{"formula": "trigonal Na₂Nb₃O₉Sn", "sg": "P3c1, no. 158", "xc": "r²SCAN", "theoretical density [g/cm3]": 5.21, "formation energy with respect to competing phases [meV/atom]": 84, "cohesive energy per atom [eV atom⁻¹]": 5.87, "electronic density of states at the Fermi level N(EF) [per eV per atom]": 0.21}